Calculated properties

- orthorhombic PbCa3S4 (Cmmm): DD-r2SCANH with spin-orbit coupling excess of the smallest direct bandgap over the fundamental bandgap at the DD-r2SCANH level 0.00 eV
- Mg2Si (Fm-3m): DD-r2SCANH excess of the smallest direct bandgap over the fundamental bandgap at the DD-r2SCANH level 2.12 eV
- tetragonal AlCuSi2As4 (I-4): DD-r2SCANH with spin-orbit coupling excess of the smallest direct bandgap over the fundamental bandgap at the DD-r2SCANH level 0.00 eV
- hexagonal CsTlO4C (P-6): DD-r2SCANH with spin-orbit coupling excess of the smallest direct bandgap over the fundamental bandgap at the DD-r2SCANH level 0.94 eV
- monoclinic LuBaLiS3 (C2/m): DD-r2SCANH with spin-orbit coupling excess of the smallest direct bandgap over the fundamental bandgap at the DD-r2SCANH level 0.23 eV
- rhombohedral InCdCl3 (R3m): DD-r2SCANH with spin-orbit coupling excess of the smallest direct bandgap over the fundamental bandgap at the DD-r2SCANH level 1.11 eV
- Rb4Bi2O5 (P21/m): DD-r2SCANH with spin-orbit coupling excess of the smallest direct bandgap over the fundamental bandgap at the DD-r2SCANH level 0.06 eV
- monoclinic iodyl fluoride (C2): DD-r2SCANH with spin-orbit coupling excess of the smallest direct bandgap over the fundamental bandgap at the DD-r2SCANH level 0.21 eV
- trigonal GeMoN2S (P3m1): DD-r2SCANH with spin-orbit coupling excess of the smallest direct bandgap over the fundamental bandgap at the DD-r2SCANH level 0.43 eV
- NaTaXe2Cl6 (Fm-3m): DD-r2SCANH with spin-orbit coupling excess of the smallest direct bandgap over the fundamental bandgap at the DD-r2SCANH level 0.11 eV
- orthorhombic WNbCsO6 (Ima2): DD-r2SCANH with spin-orbit coupling excess of the smallest direct bandgap over the fundamental bandgap at the DD-r2SCANH level 0.24 eV
- tetragonal Cd2PCl (I-42d): DD-r2SCANH with spin-orbit coupling excess of the smallest direct bandgap over the fundamental bandgap at the DD-r2SCANH level 0.08 eV
- orthorhombic TlHClF (Ima2): DD-r2SCANH with spin-orbit coupling excess of the smallest direct bandgap over the fundamental bandgap at the DD-r2SCANH level 0.00 eV
- orthorhombic AlHgLaSe4 (Ama2): DD-r2SCANH with spin-orbit coupling excess of the smallest direct bandgap over the fundamental bandgap at the DD-r2SCANH level 0.41 eV
- cubic cesium lead chloride: DD-r2SCANH with spin-orbit coupling excess of the smallest direct bandgap over the fundamental bandgap at the DD-r2SCANH level 0.00 eV
- BaPbHf2O6 (Fm-3m): DD-r2SCANH with spin-orbit coupling excess of the smallest direct bandgap over the fundamental bandgap at the DD-r2SCANH level 0.00 eV